Calculated properties

compound	theory	remark	substitutional Te energy relative to the most stable Te site there [eV]	energy of the Te_Ag–V_Ag pair relative to the most stable Te state there [eV]	relative stability of the Te interstitial/interstitialcy (energy above the lowest-energy Te state there) [eV]
diffusion of Te along the Σ9 (221)[1-10] symmetric tilt grain boundary of fcc Ag	r2SCAN	this method missed its lab check	0.00	0.12	0.71